Simulation summary

Q: What does PBEsol give for a (100)-oriented surface of Co$_2$Ni$_8$Zn [#12] (12.2 Å film)?
A: The near-Fermi-level density of states (DOS, window half-width ≈ 0.2 eV) is 1.274 states/eV per atom, the DOS spin polarization near E$_F$ is -70.39 % and the maximum local spin moment is 1.985 μ_B.

Q: What does LDA give for a (100)-oriented surface of BaCuBiAs [#129] (10.9 Å film)?
A: The near-Fermi-level density of states (DOS, window half-width ≈ 0.2 eV) is 0.737 states/eV per atom.

Task: estimate the r2SCAN+D3(BJ)-ATM result for a (110)-oriented surface of Mg$_4$Ag$_5$Sn [#123] (4.8 Å film).
Answer: near-Fermi-level density of states (DOS, window half-width ≈ 0.2 eV) 0.366 states/eV per atom

Q: What does HSE06 give for a (100)-oriented surface of Sc$_4$GeS$_3$ [#139] (5.2 Å film) (remark: doubtful)?
A: The near-Fermi-level density of states (DOS, window half-width ≈ 0.2 eV) is 0.320 states/eV per atom.

Q: What does LDA give for a sheet of nickel monotelluride (NiTe) [#160] (1 layer)?
A: The near-Fermi-level density of states (DOS, window half-width ≈ 0.2 eV) is 0.898 states/eV per atom.

Task: estimate the HSE06 result for a (10$\bar{1}$0)-oriented surface of Ba$_2$SrAu$_6$ [#191] (14.3 Å film).
Answer: near-Fermi-level density of states (DOS, window half-width ≈ 0.2 eV) 0.218 states/eV per atom

Q: What does r2SCAN give for a (11$\bar{2}$0)-oriented surface of Hf$_2$ZrC$_2$N [#156] (6.5 Å film)?
A: The near-Fermi-level density of states (DOS, window half-width ≈ 0.2 eV) is 0.481 states/eV per atom.

Q: What does r2SCAN give for SrScP [#129]?
A: The near-Fermi-level density of states (DOS, window half-width ≈ 0.2 eV) is 0.708 states/eV per atom.

Q: What does r2SCAN give for a (11$\bar{2}$0)-oriented surface of In$_4$PAs$_3$ [#166] (5.9 Å film)?
A: The near-Fermi-level density of states (DOS, window half-width ≈ 0.2 eV) is 0.685 states/eV per atom.

Task: estimate the r2SCAN result for a (100) film of SrMg$_2$PtGa (about 9 Å thick, with Al for the outermost Ga).
Answer: near-Fermi-level density of states (DOS, window half-width ≈ 0.2 eV) 0.523 states/eV per atom

Q: What does TM give for a sheet of ZrVTe$_4$ [#10] (2 layers) (remark: doubtful)?
A: The near-Fermi-level density of states (DOS, window half-width ≈ 0.2 eV) is 0.433 states/eV per atom and the DOS spin polarization near E$_F$ is 53.01 %.

Task: estimate the PBEsol result for the (100) surface of La3IrPt2 [C2/m] (20.6 Å film).
Answer: near-Fermi-level density of states (DOS, window half-width ≈ 0.2 eV) 0.637 states/eV per atom

Q: What does PBEsol give for a (010)-oriented surface of In$_2$AlF$_6$ [#12] (10.8 Å film)?
A: The near-Fermi-level density of states (DOS, window half-width ≈ 0.2 eV) is 0.061 states/eV per atom.

Task: estimate the r2SCAN result for Ca$_2$Zn$_3$ [#71].
Answer: near-Fermi-level density of states (DOS, window half-width ≈ 0.2 eV) 0.542 states/eV per atom

Task: estimate the HSE06 result for a (11$\bar{2}$0)-oriented surface of YHfN$_2$ [#166] (8.2 Å film).
Answer: near-Fermi-level density of states (DOS, window half-width ≈ 0.2 eV) 0.374 states/eV per atom

Task: estimate the PBEsol result for a (110) film of W$_2$IrRh (about 8 Å thick, with Co for the outermost Rh).
Answer: near-Fermi-level density of states (DOS, window half-width ≈ 0.2 eV) 0.998 states/eV per atom and DOS spin polarization near E$_F$ -6.50 %

Task: estimate the MS-PBEl result for a (001)-oriented surface of vanadium metal (V) [#223] (4.1 Å film).
Answer: near-Fermi-level density of states (DOS, window half-width ≈ 0.2 eV) 1.794 states/eV per atom

Task: estimate the optPBE-vdW result for a (101)-oriented surface of Sr$_5$AgZn$_4$ [#123] (3.7 Å film).
Answer: near-Fermi-level density of states (DOS, window half-width ≈ 0.2 eV) 1.056 states/eV per atom

Task: estimate the r2SCAN result for the (110) surface of Fe4Ge [I4/m] (13.1 Å film).
Answer: near-Fermi-level density of states (DOS, window half-width ≈ 0.2 eV) 0.712 states/eV per atom, DOS spin polarization near E$_F$ -47.32 % and maximum local spin moment 2.878 μ_B

Task: estimate the PBEsol result for Ti$_3$Nb$_2$Al$_2$ [#166].
Answer: near-Fermi-level density of states (DOS, window half-width ≈ 0.2 eV) 1.186 states/eV per atom

Q: What does r2SCAN give for a (010)-oriented surface of Ca$_2$NiC$_2$ [#164] (4.4 Å film)?
A: The near-Fermi-level density of states (DOS, window half-width ≈ 0.2 eV) is 0.598 states/eV per atom.

Q: What does HISS give for the (110) surface of Sr2Sn2Bi [Cmmm] (8.7 Å film)?
A: The near-Fermi-level density of states (DOS, window half-width ≈ 0.2 eV) is 0.451 states/eV per atom.

Q: What does HSE06 give for the (010) surface of CaLa2Ni4Ga2 [C2/m] (8.3 Å film)?
A: The near-Fermi-level density of states (DOS, window half-width ≈ 0.2 eV) is 0.562 states/eV per atom.

Task: estimate the HSE06 result for the (11-20) surface of Ti2Ni3Si4 [P-3m1] (7.6 Å film).
Answer: near-Fermi-level density of states (DOS, window half-width ≈ 0.2 eV) 0.311 states/eV per atom

Q: What does PBEsol give for PdIrTe3 [Cmc21]?
A: The near-Fermi-level density of states (DOS, window half-width ≈ 0.2 eV) is 0.572 states/eV per atom.

Task: estimate the PBEsol result for LaScZn2 [P4/mmm].
Answer: near-Fermi-level density of states (DOS, window half-width ≈ 0.2 eV) 1.029 states/eV per atom and Fermi-surface average of v$_F$ 2.752 10⁵ m/s

Task: estimate the HSE06 result for a (001)-oriented surface of WPt$_8$ [#139] (7.8 Å film).
Answer: near-Fermi-level density of states (DOS, window half-width ≈ 0.2 eV) 0.817 states/eV per atom

Task: estimate the HSEsol result for a (100)-oriented surface of PtNi$_3$ [#139] (7.2 Å film) (remark: doubtful: the cells may be in different spin or electronic states, so their differences needn't come from the stated change).
Answer: near-Fermi-level density of states (DOS, window half-width ≈ 0.2 eV) 0.289 states/eV per atom, DOS spin polarization near E$_F$ -33.16 % and maximum local spin moment 1.308 μ_B

Q: What does HSE06 give for a (10-10) film of Zr$_2$CoGa$_3$ (about 9 Å thick (on the ordered crystal's own axes), with Al for the outermost Ga)?
A: The near-Fermi-level density of states (DOS, window half-width ≈ 0.2 eV) is 0.589 states/eV per atom.

Q: What does PBEsol give for a (110)-oriented surface of BaZnIn$_4$ [#63] (9.0 Å film) (remark: doubtful)?
A: The near-Fermi-level density of states (DOS, window half-width ≈ 0.2 eV) is 0.475 states/eV per atom.

Task: estimate the r2SCAN+SOC result for a (110)-oriented surface of Zr$_4$WZn$_3$ [#123] (7.1 Å film).
Answer: near-Fermi-level density of states (DOS, window half-width ≈ 0.2 eV) 1.079 states/eV per atom

Task: estimate the LDA result for Ti$_2$Rh [#139].
Answer: near-Fermi-level density of states (DOS, window half-width ≈ 0.2 eV) 0.517 states/eV per atom and Fermi-surface average of v$_F$ 3.856 10⁵ m/s